Calculated properties

Compound	Symmetry	System	Functional	Remark	Ag 3d XPS chemical shift vs. Ag on the Ti site (q = -3) [eV]	Final-state relaxation contribution to the Ag 3d BE shift (reference: Ag on the Ti sublattice at charge -3) [eV]
tetragonal STO	I4/mcm	silver-on-titanium substitution (AgTi), charge +1, atom: Ag with 6 O at 1.98 Å, part of the defect	r²SCAN ΔSCF	such values missed their lab check, which had only other elements; metastable, as the same atoms form a lower defect; less sure, as charge may have moved towards the hole	5.35	-2.13